DFT results

trigonal rubidium lithium lead fluoride (RbLiPbF6) (P312), on the lattice of RbLiGeF6 by HSE06 hybrid DFT -> calculated band gap 5.89 eV
tetragonal Ti-Ta-Ni-Al compound TiTaNiAl5 (P4/mmm) by HSE06 hybrid DFT -> calculated band gap 0.00 eV
CaFeOTe (P21/m), -2% biaxial strain in the (001) plane by B3PW91 -> calculated band gap 2.82 eV
cubic ScPb2TaO6 (Fm-3m) by DFT (PBEsol) -> calculated band gap 2.51 eV
monoclinic titanium tungsten selenide (TiWSe4) (P2/m), on the lattice of HfWSe4 by vdW-DF-cx -> calculated band gap 0.00 eV
Mg2Hg3Te5 (I-4m2), +1.6% biaxial strain in the (001) plane, other dimensions held by WC -> calculated band gap 0.40 eV
rhombohedral Ba-Li-Bi compound BaLi4Bi2 (R-3m) by HSEsol -> calculated band gap 0.84 eV
trigonal In2B4PSb5 (P3m1), +1.5% biaxial strain in the (0001) plane, other dimensions held by rev-vdW-DF2 -> calculated band gap 0.00 eV